MACE-MPA-0 (machine-learned potential) run on Zn2GeSiN4 (Pc) finished: incompressibility = 180 GPa
MACE-MPA-0 (machine-learned potential) run on In2AlNP2 (P3m1) finished: incompressibility = 82 GPa
PET-OMat-S (machine-learned potential) run on Sc2AlN3 (P21/m) finished: incompressibility = 206 GPa
GGA-PBEsol run on CaMgGe2Si2 (R3m) finished: incompressibility = 61 GPa
SevenNet-l3i5 (machine-learned potential) run on Sn2SeS3 (R-3m) finished: incompressibility = 33 GPa
SevenNet-l3i5 (machine-learned potential) run on Zr4CN3 (C2/m) finished: incompressibility = 242 GPa
PET-OMat-S (machine-learned potential) run on Ti2SnN3Br (P4/mmm) finished: incompressibility = 147 GPa
MACE-MPA-0 (machine-learned potential) run on TiInO3 (R3c) finished: incompressibility = 157 GPa
PET-OMat-S (machine-learned potential) run on cubic strontium titanium trioxide finished: incompressibility = 169 GPa; vs experimental value: bulk modulus 179 GPa
PET-OMAD-S (machine-learned potential) run on gallium monophosphide (GaP) finished: incompressibility = 78 GPa; vs experimental value: bulk modulus 89 GPa (cubic)
GGA-PBE run on TaAsO5 (P4/nmm) finished: incompressibility = 121 GPa
GGA-PBEsol run on Rb4HCl3 (P4/mmm) finished: incompressibility = 16 GPa
DFT-LDA run on TiSnSe4 (P-3m1) finished: incompressibility = 41 GPa
GGA-PBE run on IrMoO5 (Amm2) finished: incompressibility = 198 GPa
DFT-LDA run on SnSi4Ge5 (I-4) finished: incompressibility = 79 GPa
GGA-PBEsol run on ScInO3 (R3c) finished: incompressibility = 175 GPa